DFT results

Task: estimate the r2SCAN ΔSCF result for a Ti atom (bonded to 6 N at 2.11 to 2.17 Å; 4.3 Å into the electrode from the electrode's outer plane) in a stack of amorphous Al2O3 sandwiched between TiN(001) electrodes with 5.2 additional O atoms/nm² (remark: atoms' shifts narrowly missed their lab check; one small model of the interface; the stack has a lower, rebuilt form).
Answer: binding energy of the titanium 2p3/2 core level from the Fermi energy, calibrated using one experimental line 455.04 eV and Ti 2p binding energy shift relative to the average peak position in the electrode interior 0.00 eV

Task: estimate the HSE06 result for a Mg interstitial in wurtzite CdS [P6_3mc].
Answer: nearest-neighbour Mg–S distance, charge state +2 2.59 Å

Task: estimate the transition-state theory on HSE06-D3(BJ)//r2SCAN+rVV10 (no better than guessing on published processes) result for the initial uptake of tricarbonyl(trimethylenemethane)ruthenium after the inhibitor acetylacetone (enol) (100 Pa; a layer with a one-molecule gap in each cell wherever it stays) on wurtzite CoO(0001) with 5.7 bridging OH per nm² (a model of cobalt's native oxide) versus amorphous SiO2 with 4.1 OH per nm² (precursor supplied at 10 Pa) (remark: r2SCAN+rVV10 missed its lab check on sticking probabilities; first steps on ideal surfaces, not a film's selectivity; one patch of a glass that a learned potential made; the limits are for a further step that takes 1 s or no time; the reference surface relaxed to a lower form; the slab has a lower form; this approach missed its lab check on selectivity; uptake on oxidised Co may be too high).
Answer: lower bound on log₁₀(r_Co,ox/r_SiO2) for oxidized Co at 250 °C -1.9, lower bound on log₁₀(r_Co,ox/r_SiO2) for oxidized Co at 350 °C -0.9, upper limit of log10 of the uptake rate on oxidised Co over that on SiO2 at 250 °C 0.4 and upper limit of log10 of the uptake rate on oxidised Co over that on SiO2 at 350 °C 3.1

Q: What does rev-vdW-DF2 give for the reaction Ti(C6H6)* → Ti(cyclo[CCHCHCHCHCH])* + H* on Si-terminated TiSi(210) (axes b < c < a) (remark: this method missed its lab check; the barrier may be too low, as DFT didn't follow the whole path)?
A: The activation barrier relative to the adsorbed reactant is 1.06 eV.

Q: What does r2SCAN with semicore states give for a Ga atom (bonded to 4 O at 1.83 to 1.88 Å) in a-InGaZnO4 (low density, 5.24 g/cc) (pristine structure from quench run 8) (remark: such values missed their lab check; a learned potential made the glass)?
A: The quadrupole interaction constant C_Q of the ⁷¹Ga nucleus is 13.9 MHz.

Q: What does r²SCAN give for C on O's site next to Sc on Hf's site in monoclinic HfO2 [P21/c] (charge +2, at a 3-fold site of O, C1 symmetry, local vibrational mode: the 2nd highest of 2, mainly a stretch of O-C) (remark: its lab check passed, but had no case like this; may lie within the host's longitudinal optical band)?
A: The harmonic isotope shift ν(¹³C) − ν(¹²C) for substitution of the defect C atom is -19.3 cm-1 and the ¹⁶O → ¹⁸O isotope shift of the harmonic frequency for an O atom 1.44 Å from the defect C atom is -13.0 cm-1.

Task: estimate the rev-vdW-DF2 result for the reaction NbF5* + H* → NbF4* + HF* on Si-terminated NbSi2(10-12) (remark: this method missed its lab check; the saddle is only one stage's, and another may be higher; the barrier may be too low, as DFT didn't follow the whole path; DFT didn't follow the whole path).
Answer: Ea relative to separately adsorbed reactants 1.79 eV

Task: estimate the r2SCAN+rVV10//rev-vdW-DF2 result for the ScSi(1 3 0) surface [Cmcm] (outer planes as cut: Si/Si/Sc/Sc at depths of 0.0/1.3/1.7/2.1 Å, axes: 4.0 × 9.9 × 3.7 Å) (remark: not checked against measurements).
Answer: surface energy σ (at mid-range chemical potentials) 2.7 J/m^2

Task: estimate the transition-state theory on ωB97M(2)//PBE0-D3(BJ) with Lindemann falloff result for the gas-phase reaction Hhfac → CF3CCC(CF3)O + H2O (Hhfac: hexafluoroacetylacetone (enol), hfac: hexafluoroacetylacetonate) (remark: the same calculation in ωB97M-V missed its lab check on main-group rates).
Answer: log10 of the rate coefficient in s⁻¹ at 300 °C with N2 as bath gas at 100 Pa -18.4

Task: estimate the HSE06 result for Pt on Mo's site in free-standing monolayer 2H-MoS2 (remark: such sites, shapes and spins missed their lab check).
Answer: nearest-neighbour Pt–S distance in charge state 0 2.31 Å, Pt Bader charge, charge state 0 0.23 e, μ_spin, net, at charge -1 1 μ_B, nearest-neighbour Pt–S distance in charge state -1 2.31 Å, Pt Bader charge, charge state -1 0.24 e and μ_spin, net, at charge -2 0.0 μ_B

Q: What does r2SCAN+rVV10 give for an Al atom (bonded to 3 C, and to O of the surface) of intact adsorbed AlEt3 on α-quartz SiO2(0001) with a geminal silanol density of 9.7 nm⁻² (coverage 0.70 × 10¹⁴ cm⁻²)?
A: The Al-C bond length (min) is 1.98 Å, the longest Al–C bond length is 2.00 Å, the Al(adsorbate)-O(surface) bond distance is 1.98 Å and the height above the topmost non-hydrogen atom of the adsorbate-free surface is 2.0 Å.

Q: What does ωB97M-V/SMD//B3LYP-D4 give for Si-O hydrolysis of Si(NH2)3-OSiH3 (SiON cluster model) by H2O(l) (in neat water with 3 additional explicit waters, associative route) (remark: this method missed its lab check; the change with temperature is unreliable; probably overstates the barrier, as another protonated group would leave first)?
A: The maximum Gibbs energy rise from the reactants or any on- or off-path minimum to a later transition state at 80 °C is 81.1 kJ mol⁻¹, the log10 of the per-bond transition state theory rate in s⁻¹ at 80 °C in pure H2O is 0.9, the maximum Gibbs energy rise from the reactants or any on- or off-path minimum to a later transition state at 160 °C is 94.4 kJ mol⁻¹ and the log10 of the per-bond transition state theory rate in s⁻¹ at 160 °C in pure H2O is 1.6.

Q: What does HSE06+rVV10 on r2SCAN+rVV10 geometries give for one Zn atom on free-standing monolayer 1T-TiS2 with two S vacancies, one in each face and as close as they can be (remark: not checked against measurements; the empty opening is metastable)?
A: The penetration barrier through the sheet from the landing site is 0.99 eV.

Task: estimate the LDA result for an α-In2Se3-type monolayer of In2Se3 (at -4% biaxial strain, relaxed from a polar start, fourfold metal below and sixfold above) (remark: not checked against measurements; another form is lower than the polar one).
Answer: valence band edge referenced to the upper vacuum level -6.145 eV and EC − E_vac,top -5.410 eV

Q: What does HSE06 on r2SCAN geometries give for an O atom (bonded to 4 Zn; 3.01 Å from the defect) at interstitial H (charge -1; as a hydroxyl; nearest metals In at 2.6 Å, Zn at 2.6 Å, In at 2.7 Å, Zn at 2.7 Å and In at 2.8 Å) in amorphous 5:1:6 indium-gallium-zinc oxide (remark: such values missed their lab check; a learned potential made the glass; the structure isn't a minimum in HSE06; it may ionize in a larger cell; metals trap two of the electrons, and in HSE06 such forms are almost never as stable as charge +1)?
A: The C_Q (e²qQ/h) of ¹⁷O is -2.66 MHz.

Q: What does HSE06 give for a C vacancy near the interface of SiO2 on 4H-SiC(11-20) (0.8 Å into the 4H-SiC from interface 2, at a site bonded to 1 O + 3 Si) (remark: one site in one model; not converged with the cell's size; a charge may be bound only by the small cell; an unsure charge correction; this method missed its lab check)?
A: The defect level (-3/-4) above EV of 4H-SiC is 3.13 eV, the ε(-3/-4) relative to the conduction band minimum of 4H-SiC, measured downward is 0.00 eV, the Fermi level above the amorphous SiO2 VBM at which charge states -3 and -4 have equal formation energy is 5.24 eV and the (-3/-4) charge transition level below the CBM of amorphous SiO2 is 2.23 eV.

Task: estimate the r²SCAN result for an Na atom inserted into amorphous TiO2 (total charge +1, sample mean over the set of cells) (remark: a learned potential made the glass).
Answer: Bader charge of Na at the transition state of migration 0.86 e, net spin moment at the transition state of migration 0 μ_B, nearest-neighbor distance of Na at the transition state of migration 2.01 Å and E_strain(TS) of the amorphous host, migration 1.40 eV

Task: estimate the PBEsol ΔSCF on r2SCAN+rVV10 geometries result for a surface Co atom (bonded to 9 Co, and to Cl of the adsorbate; 0.1 Å above the adsorbate-free surface's top heavy atom; one of 2 alike) beside intact adsorbed MoO2Cl2 on pristine cobalt (0001) substrate (coverage 1.19 × 10¹⁴ cm⁻²) (remark: its lab check passed, but had no case like this; partly dissociated, with a bond stretched by over 18%; its calibration, in a metal, may not carry over; at best metastable, as a reacted form is lower; about the mean of a spin-split line).
Answer: binding energy Eb of the cobalt 2p3/2 level with respect to the Fermi energy after calibration to one experimental line 778.13 eV

Task: estimate the r²SCAN result for O on N's site next to P on Si's site in β-Si3N4 [P63/m] (charge 0, on the N site with 3 Si at 1.73 Å).
Answer: 2-atom average of the N net atomic charge (Bader) at 3.4 Å from the defect center -2.31 e, Bader charge on a single N atom at 3.6 Å from the defect centre -2.29 e, Bader charge on a single N atom at 4.0 Å from the defect centre -2.31 e, Bader charge on a single N atom at 4.1 Å from the defect centre -2.31 e and Bader charge on a single N atom at 4.3 Å from the defect centre -2.32 e

Task: estimate the PBE0-D3(BJ) on r2SCAN+rVV10 geometries result for one CO molecule in amorphous SiOCN with 11% H (modelled as Si40O40N18C10H14) (at one cell's bottleneck, in a ring of 7 Si, 2 N and 5 O atoms, centred 1.76 Å from the nearest atom of the undisturbed glass, closest contact C to O 2.35 Å) (remark: not checked against measurements; the glass is a bond-switching model; for the intact gas, which may also react with the glass).
Answer: permeation barrier (highest point on the lowest-barrier path through the glass, relative to the free gas) 1.93 eV and activation energy for diffusion, from the most stable site to the top of the easiest path through the glass 2.33 eV

Q: What does scalar-relativistic ωB97M-V give for an isolated pair of neutral Re and Hg atoms (lowest electronic state found, spin-unrestricted) (remark: unlike r2SCAN's)?
A: The number of excess majority-spin electrons at a distance of 0.7 Å is 1.

Task: estimate the PBEsol result for the band of the O-H stretch of hydrogen-bonded OH bonded to Ga (2 modes per cell) on hydroxylated β-Ga2O3(010) (5.8 terminal OH/nm², 5.8 bridging OH/nm²) (supercell cross-section 1.4 nm²) (remark: such values missed their lab check in r2SCAN+rVV10).
Answer: intensity-weighted ⟨ν̃_harm⟩ 3252 cm-1

Q: What does r²SCAN give for 3C-SiC (F-43m) with As on 3.12% of the Si sites (1.5×10²¹ cm⁻³) (periodic array of neutral dopants, at the undoped r2SCAN lattice, no spin-orbit coupling) (remark: not checked against measurements)?
A: The shift of the valence band maximum on doping, referenced to the host atomic cores is -0.055 eV, the fraction of spectral weight preserved at the valence band edge is 100 %, the percentage contribution of arsenic to the valence band maximum (VBM) is 0.6 %, the conduction-band shift ΔEc relative to the undoped crystal, aligned at the host cores is -0.060 eV, the spectral weight retained by the conduction band edge is 100 % and the As character of the CBM is 3.8 %.

Task: estimate the ωB97M-V//ωB97X-D3(BJ) result for gaseous BS (name: boron monosulfide).
Answer: ΔE for cation relaxation from the neutral equilibrium structure -0.16 eV and change in anion energy upon geometry optimization from the neutral structure -0.10 eV